Si, Hf interstitial, charge +2, spin 1, about C3v symmetry, nucleus: Si with 4 Si at 2.35 to 2.36 Å, 5.96 Å from the atom with the most spin, mean of 3 alike; r²SCAN on HSE06 geometries (remark: the ground state is unsure); local spin population from Voronoi analysis: 0.007 electrons
amorphous phase of InGaZnO₄, one H2O molecule, closest guest–host pair H···O at 1.35 Å, in one cell's bottleneck centred 1.65 Å from the nearest atom of the glass without the guest; rev-vdW-DF2 on r²SCAN+rVV10 geometries (remark: not checked against measurements; a learned potential made the glass; bonds of the glass change; for the intact gas, which may also react with the glass; the gas reacts beyond the saddle); permeation activation energy EP (maximum along the most favorable pathway through the glass, measured from the free gas): 2.76 eV; Ea for diffusion (highest transition state on the easiest route through the glass vs. the most stable site): 2.95 eV
A-La₂O₃, Al on the La site, charge-state-specific ground-state geometry; DFT-HSE06 (remark: the supercell may bias an open shell's anisotropy; not checked against measurements); (+1/0) charge transition level above the VBM at -1.5% hydrostatic volume change: 0.692 eV; (+1/0) charge transition level above the VBM at +1.5% hydrostatic volume change: 0.698 eV; CTL (+1/0) referenced to the valence band edge, -2% in-plane biaxial strain on (001): 0.615 eV; CTL (+1/0) referenced to the valence band edge, +2% in-plane biaxial strain on (001): 0.663 eV; Fermi level above EV at which the stable charge state changes between +1 and 0, for the lowest-energy defect orientation at -1% strain under uniaxial stress along [100]: 0.677 eV; Fermi level above EV at which the stable charge state changes between +1 and 0, for the lowest-energy defect orientation at +1% strain under uniaxial stress along [100]: 0.721 eV
α-cristobalite SiO₂(101) at a surface fluorine density of 4.9 nm⁻², reaction Si* + F* + C2H6(g) → Si(C2H5)* + HF(g) at a top Si atom (originally bonded to 3 O and 1 F), 1.63 nm² slab cell; rev-vdW-DF2//r²SCAN+rVV10 (remark: not checked against measurements); ΔE_uptake of the ligand: 1.27 eV
initially bare α-Al2O3(0001), after adsorbing 2.9 HCl per nm², 1.37 nm² cell; HSE06//r²SCAN+rVV10; valence band maximum of the slab relative to vacuum: -8.89 eV; E_LUMO − E_vac of the slab: -3.20 eV
intermediate in the aqueous cleavage of the Ge-S bond of Ge(OH)3-SGeH3 (a cluster model of sulfur-passivated germanium) by HF2⁻, 3 further explicit waters, etchant at 1 mol/L, associative path; at this point: adduct; B3LYP-D4/C-PCM; Ge-S bond distance (bond to the leaving group): 2.238 Å; germanium–fluorine distance in the new bond: 1.942 Å; angle between the newly formed bond and the leaving-group bond: 86 degrees
amorphous indium gallium zinc oxide with an atomic ratio of In:Ga:Zn = 1:1:4, Zn atom (bonded to 4 O at 1.95 to 2.05 Å), non-defective cell, melt-quench realization 1; HSE06 on r²SCAN geometries (remark: such values missed their lab check; a learned potential made the glass); C_Q(⁶⁷Zn): 19.0 MHz
Si(CH₃)₄ + BH₃ → SiH(CH₃)₃ + BH₂CH₃ (gas-phase ligand exchange); PW6B95-D3(BJ)//ωB97X-D3(BJ) (remark: not checked against measurements); H(TS) − H(separated reactants) at 298 K on the singlet (S = 0) surface: 41.3 kJ/mol
adsorbate-free Rh(111), surface Rh atom (bonded to 9 Rh, and to N of the adsorbate; 0.1 Å above the adsorbate-free surface's top heavy atom; one of 3 alike) beside reacted NF3 (split into N (on Rh) and 3 × F (on Rh)), θ = 1.01 nm⁻²; PBEsol ΔSCF on r²SCAN+rVV10 geometries (remark: its lab check passed, but had no case like this; other products may be lower); Rh 3d5/2 binding energy (referenced to the Fermi level, calibrated to one measured line): 307.23 eV; Rh 3d5/2 core-level shift with respect to the substrate line: 0.01 eV
beta-Ga₂O₃ (No. 12), missing Ga atom complexed with Ge on the Ga site, charge 0, spin 1, on the Ga site with 4 O at a mean 1.84 Å and the Ga site with 4 O at a mean 1.84 Å, about C2h symmetry, nucleus: Ga with 6 O at 1.92 to 2.08 Å, 1.98 Å from the atom with the most spin, mean of 4 alike; DD-PBE0 on HSE06 geometries (remark: the isotropic part lacks core polarization); isotropic hf interaction constant a of ⁶⁹Ga: -42.5 MHz; b(⁶⁹Ga) (axial hf term, A∥ = a + 2b): -0.25 MHz
HfO₂(1̄11) (monoclinic, clean surface), surface Hf atom (bonded to 6 O, and to O of the adsorbate; 1.3 Å below the adsorbate-free surface's top heavy atom; one of 2 alike) beside intact adsorbed hexafluoroacetylacetone (enol), θ = 0.76 nm⁻²; r²SCAN ΔSCF on r²SCAN+rVV10 geometries (remark: its lab check passed, but had no case like this; its calibration, in a metal, may not carry over; at best metastable, as a reacted form is lower; less sure for a transition metal in a compound); Hf 4f7/2 BE (vs. E_vac of the adsorbate-free surface, one-point calibration to experiment): 21.51 eV
zinc-blende BP (F-43m), interstitial Si, charge +2, no free-carrier scattering, 1e20 defects/cm³; HSE06 (partly with r²SCAN force constants) + T-matrix and Boltzmann transport (remark: the same calculation in r2SCAN missed its lab check on dopants that give free carriers; from a small supercell, whose images affect the defect strongly; the force constants are rough); ⟨τph-def⁻¹⟩ at 1.5 THz (IFC perturbation only): 0.070 ns⁻¹; ⟨τph-def⁻¹⟩ at 2 THz (IFC perturbation only): 0.23 ns⁻¹; ⟨τph-def⁻¹⟩ at 3 THz (IFC perturbation only): 1.3 ns⁻¹; ⟨τph-def⁻¹⟩ at 4 THz (IFC perturbation only): 4.7 ns⁻¹; ⟨τph-def⁻¹⟩ at 6 THz (IFC perturbation only): 45 ns⁻¹; ⟨τph-def⁻¹⟩ at 8 THz (IFC perturbation only): 110 ns⁻¹
gaseous GaFCl, name: chlorofluorogallium; ωB97M-V without VV10//ωB97X-D3(BJ) (remark: not checked against measurements); electronic contribution to the mean static polarizability: 6.72 Å^3
MoSi₂ (No. 139), isolated [001] nanowire with a diameter of 1.28 nm, made, wire stoichiometry Mo₂₅Si₅₀, 75 atoms in the 1D unit cell; PBEsol on rescaled r²SCAN geometries (remark: not checked against measurements); formation energy per atom relative to the parent bulk crystal at 0 K: 0.671 eV/atom; energy relative to bulk, normalised to the nominal surface area (T = 0 K): 2.58 J/m2
pair of neutral S and Se atoms in vacuum, most stable electronic state found within the spin-unrestricted approach; scalar-relativistic r²SCAN; N↑ − N↓ at 1.1 Å separation: 2; N↑ − N↓ at 1.2 Å separation: 2; N↑ − N↓ at 1.3 Å separation: 2; N↑ − N↓ at 1.4 Å separation: 2; N↑ − N↓ at 1.5 Å separation: 2; N↑ − N↓ at 1.6 Å separation: 2
W₂C (No. 162), diffusion of interstitial Ti; HSE06 on r²SCAN geometries (remark: not checked against measurements; a hybrid on so coarse a k-mesh is unreliable in a metal); 3D migration barrier: 1.36 eV
Mo (Im-3m), cleavage on the (310) plane, cut between atomic planes 1.00 Å apart; RPBE on rescaled r²SCAN geometries (remark: not checked against measurements; may be of another magnetic state); work of cleavage into two relaxed (1×1) surfaces: 5.87 J/m2; rigid decohesion energy (sum over both surfaces, no relaxation): 6.47 J/m2; ideal cleavage strength (rigid separation, estimated at the opening where the r2SCAN stress peaks): 36.2 GPa
addition reaction MoOCl₄ + BCl₃ → Mo(BCl₂O)Cl₅ in the gas phase; ωB97M-V//ωB97X-D3(BJ); Eckart transmission coefficient for the highest-energy transition state at 100 °C: 1; Eckart transmission coefficient for the highest-energy transition state at 200 °C: 1; Eckart transmission coefficient for the highest-energy transition state at 300 °C: 1; Eckart transmission coefficient for the highest-energy transition state at 400 °C: 1
a Ga dangling bond (backed by three N) near the interface of SiO2 on the polar faces of GaN, 0.7 Å into the GaN from interface 1, the Ga face, (0001), of GaN against SiO2, total charge 0, reaction: Ga-H + HF → Ga-F + H2; DFT-HSE06 (remark: one path at one site in one model; the H2 is bound to the site; an end point may not be fully relaxed; more than one step, with one saddle converged; not checked against measurements); forward energy barrier: 0.30 eV
electron-induced breakup of a free C₆F₁₄ molecule into structurally rearranged CF₃CF₂CFCF₂CF₂CF₃⁺, a neutral fluorine atom and 2 outgoing electrons, parent molecule: perfluorohexane; r²SCAN-D4//ωB97X-D3(BJ); 0 K thermochemical threshold energy: 13.96 eV
amorphous Si3N4 with 4.3 NH2 and 4.3 NH per nm², reaction [CH3O3S]* + Ru(EtCp)2 → EtCp* + [CH3O3S]Ru(EtCp) (Ru(EtCp)2 = bis(ethylcyclopentadienyl)ruthenium) at a full inhibitor layer of methanesulfonic acid (bound by MeSO3H + NH2* → CH3SO3* + NH3; 3.4 per nm²), 1.16 nm² cell; r²SCAN+rVV10 (remark: not checked against measurements; from a constrained structure, not a true saddle; its edge-sharing tetrahedra may be unusually reactive; one patch of a glass that a learned potential made; the slab has a lower form); ETS relative to the separated reactants: 5.14 eV; Ea from the adsorbed state: 5.92 eV
amorphous indium gallium zinc oxide with an atomic ratio of In:Ga:Zn = 2:2:1, O atom (bonded to 3 In and 1 Ga; to 2 In and 1 Ga without the defect; 3.30 Å from the defect) at interstitial H (charge -1; as H on metal; nearest metals In at 1.8 Å, In at 2.0 Å, Ga at 2.8 Å, In at 3.1 Å and Zn at 3.2 Å); HSE06 on r²SCAN geometries (remark: such values missed their lab check; a learned potential made the glass; usually not the lowest form at this charge); ¹⁷O NMR quadrupolar coupling parameter C_Q: -4.07 MHz
amorphous indium gallium zinc oxide with an atomic ratio of In:Ga:Zn = 3:1:1, In atom (bonded to 5 O and 1 H; to 5 O without the defect; 1.94 Å from the defect) at interstitial H (charge -1; as H on metal; nearest metals Zn at 1.7 Å, In at 1.9 Å, Zn at 2.5 Å, Ga at 3.0 Å and In at 3.1 Å); LAK on r²SCAN geometries (remark: such values missed their lab check, which had only other elements; a learned potential made the glass; usually not the lowest form at this charge); C_Q(¹¹⁵In): 127 MHz
the gas-phase addition Mo((CH3)3CN)2(N(CH3)2)2 + H2 → MoH((CH3)3CNH)((CH3)3CN)(N(CH3)2)2; ωB97X-D3(BJ); Hirshfeld charge of Mo in the first reactant: 0.76 e; H–H distance of the second reactant's reacting bond: 0.76 Å; Mayer bond order for the H-H bond of the second reactant that undergoes reaction: 1.00